{"formula": "amorphous oxide of Ga and Zn in the atomic ratio 1:2", "case": "Zn atom (with a share of the trapped electrons; neighbours O at 1.94, 1.98 and 2.00 Å; nearest metal Zn at 2.50 Å; 1.76 Å from the defect) at an O vacancy with one H 3.9 Å away (charge -1; as H on metal; the missing O was bonded to 4 Zn; the metals nearest to the vacant site are Zn at 1.6 Å, Zn at 1.8 Å, Zn at 1.9 Å, Zn at 2.1 Å and Zn at 2.9 Å)", "xc": "r2SCAN meta-GGA", "remark": "such values missed their lab check; a learned potential made the glass; it may ionize in a larger cell; metals trap two of the electrons, and in HSE06 such forms are almost never as stable as charge +1", "⁶⁷Zn NMR quadrupolar coupling parameter C_Q [MHz]": 13.1, "asymmetry parameter of the nuclear quadrupole interaction": 0.44}
{"formula": "amorphous InGaZnO_x (In/Ga/Zn molar ratio 5/1/6)", "case": "Zn atom (bonded to 5 O; 2.78 Å from the defect) at an O vacancy holding one H (charge -1; as H on metal; the missing O was bonded to 1 In and 2 Zn; nearest metals Zn at 1.9 Å, Zn at 2.0 Å, In at 2.4 Å, In at 2.7 Å and Zn at 2.8 Å)", "xc": "HSE06 on r²SCAN geometries", "remark": "such values missed their lab check; a learned potential made the glass; metals trap two of the electrons, and in HSE06 such forms are almost never as stable as charge +1", "⁶⁷Zn NMR quadrupolar coupling parameter C_Q [MHz]": -23.7}
{"formula": "amorphous oxide of Ga and Zn in the atomic ratio 1:1", "case": "Zn atom (bonded to 4 O and 1 H; to 4 O without the defect; 1.90 Å from the defect) at an O vacancy holding one H (charge -1; as H on metal; the missing O was bonded to 2 Ga and 2 Zn; nearest metals Ga at 1.1 Å, Ga at 1.7 Å, Zn at 2.3 Å, Zn at 2.4 Å and Zn at 3.5 Å)", "xc": "HSE06 on r²SCAN geometries", "remark": "such values missed their lab check; a learned potential made the glass; metals trap two of the electrons", "⁶⁷Zn NMR quadrupolar coupling parameter C_Q [MHz]": 11.3}
{"formula": "amorphous InGaZnO_x (In/Ga/Zn molar ratio 1/1/4)", "case": "Zn atom (bonded to 4 O; 4.00 Å from the defect) at an O vacancy (charge 0; the missing O was bonded to 1 Ga and 2 Zn; nearest metals Ga at 1.5 Å, Zn at 1.7 Å, Zn at 2.2 Å, Zn at 3.1 Å and Zn at 3.2 Å)", "xc": "HSE06 on r²SCAN geometries", "remark": "such values missed their lab check; a learned potential made the glass; the sign means little, as η is near 1", "⁶⁷Zn NMR quadrupolar coupling parameter C_Q [MHz]": 15.2}
{"formula": "amorphous oxide of Ga and Zn in the atomic ratio 1:5", "case": "Zn atom (bonded to 4 O at 1.95 to 2.09 Å), undefected host, quenched structure no. 7", "xc": "LAK on r²SCAN geometries", "remark": "such values missed their lab check; a learned potential made the glass; the sign means little, as η is near 1", "⁶⁷Zn NMR quadrupolar coupling parameter C_Q [MHz]": 17.7}
{"formula": "amorphous Ga-Zn oxide (Ga:Zn = 2:1)", "case": "Zn atom (bonded to 4 O; 3.87 Å from the defect) at an O vacancy holding one H (charge -1; as H on metal; the missing O was bonded to 3 Ga; nearest metals Ga at 1.2 Å, Ga at 1.8 Å, Ga at 2.8 Å, Ga at 2.9 Å and Zn at 3.5 Å)", "xc": "LAK on r²SCAN geometries", "remark": "such values missed their lab check; a learned potential made the glass; metals trap two of the electrons", "⁶⁷Zn NMR quadrupolar coupling parameter C_Q [MHz]": -22.8}
{"formula": "amorphous InGaZnO_x (In/Ga/Zn molar ratio 1/3/6)", "case": "Zn atom (bonded to 4 O; 2.63 Å from the defect) at interstitial H (charge -1; as H on metal; nearest metals Zn at 1.6 Å, In at 2.2 Å, Zn at 2.6 Å, Ga at 2.7 Å and Ga at 3.1 Å)", "xc": "LAK on r²SCAN geometries", "remark": "such values missed their lab check; a learned potential made the glass; usually not the lowest form at this charge; includes a lasting rearrangement of the glass", "⁶⁷Zn NMR quadrupolar coupling parameter C_Q [MHz]": -24.2}
{"formula": "amorphous In-Zn oxide (In:Zn = 1:5)", "case": "Zn atom (bonded to 4 O; 3.66 Å from the defect) (the lower in coupling of 2 such) at an O vacancy holding one H (charge -1; as H on metal; the missing O was bonded to 1 In and 3 Zn; nearest metals Zn at 1.9 Å, Zn at 2.0 Å, Zn at 2.1 Å, In at 2.6 Å and Zn at 3.1 Å)", "xc": "LAK on r²SCAN geometries", "remark": "such values missed their lab check; a learned potential made the glass; metals trap two of the electrons, and in HSE06 such forms are almost never as stable as charge +1", "⁶⁷Zn NMR quadrupolar coupling parameter C_Q [MHz]": -34.0}
{"formula": "amorphous InGaZnO_x (In/Ga/Zn molar ratio 1/1/2)", "case": "Zn atom (bonded to 4 O at 1.91 to 2.06 Å) (the higher in coupling of 2 such), undefected host, quenched structure no. 7", "xc": "r²SCAN with semicore states", "remark": "such values missed their lab check; a learned potential made the glass", "⁶⁷Zn NMR quadrupolar coupling parameter C_Q [MHz]": 32.3}
{"formula": "amorphous oxide of In and Zn in the atomic ratio 1:2", "case": "Zn atom (bonded to 4 O at 1.99 to 2.04 Å) (the lower in coupling of 2 such), undefected host, quenched structure no. 5", "xc": "r²SCAN with semicore states", "remark": "such values missed their lab check; a learned potential made the glass; the sign means little, as η is near 1", "⁶⁷Zn NMR quadrupolar coupling parameter C_Q [MHz]": -17.9}
{"formula": "amorphous In-Ga-Zn oxide (In:Ga:Zn = 1:3:2)", "case": "Zn atom (bonded to 5 O; 3.36 Å from the defect) at an O vacancy with one H 3.8 Å away (charge -1; as H on metal; the missing O was bonded to 3 Ga; the metals nearest to the vacant site are Ga at 1.4 Å, In at 2.1 Å, Zn at 2.4 Å, Ga at 3.3 Å and Ga at 3.4 Å)", "xc": "HSE06 on r²SCAN geometries", "remark": "such values missed their lab check; a learned potential made the glass; metals trap two of the electrons, and in HSE06 such forms are almost never as stable as charge +1", "⁶⁷Zn NMR quadrupolar coupling parameter C_Q [MHz]": -11.0}
{"formula": "amorphous phase of InGaZnO4 (270 K/ps quench)", "case": "Zn atom (with a share of the trapped electrons; neighbours O at 1.91 and 1.93 Å; nearest metal In at 2.61 Å; 1.48 Å from the defect) at an O vacancy with one H 3.6 Å away (charge -1; as H on metal; the missing O was bonded to 2 In and 1 Ga; the metals nearest to the vacant site are Zn at 1.5 Å, In at 1.9 Å, Zn at 2.1 Å, Zn at 2.6 Å and Ga at 3.0 Å)", "xc": "LAK on r²SCAN geometries", "remark": "such values missed their lab check; a learned potential made the glass; metals trap two of the electrons, and in HSE06 such forms are almost never as stable as charge +1; includes a lasting rearrangement of the glass", "⁶⁷Zn NMR quadrupolar coupling parameter C_Q [MHz]": 44.3, "asymmetry parameter of the nuclear quadrupole interaction": 0.24}